Calculated properties

PBEsol on HSE06 geometries gives the $\mathrm{Fe_{Ga}}$-$\mathrm{N_{i}}$ associate in wurtzite GaN [P6$_3$mc] (charge +1, spin 5/2, about C1 symmetry, nucleus: Ga with 4 N at 1.94 to 1.95 Å, 3.16 Å from the atom with the most spin) (remark: a state with opposed spins is lower; not HSE06's ground state) a C$_Q$(⁶⁹Ga) of -4.98 MHz and a spin density integrated over the atom's Voronoi cell of 0.010 electrons.